Calculations on PbSiGe<sub>2</sub> in P-4m2 (P222 site ordering) with DFT (PBE) yield an energy per atom referenced to the P-4m2 atomic arrangement of -0.009 meV per atom. With DFT (PBEsol), we obtain for ordered GaP<sub>0.5</sub>As<sub>0.5</sub> in F-43m an energy per atom referenced to the P-4m2 atomic arrangement of 1.650 meV per atom.